Simulation summary

Q: What does r2SCAN+rVV10 give for orthorhombic AuBaSe3Y [Cmcm]?
A: The bulk modulus is 53 GPa.

Task: estimate the DFT (r2SCAN) result for trigonal Gd3In5O12 [P-3m1].
Answer: shear modulus 50 GPa and Young's modulus 136 GPa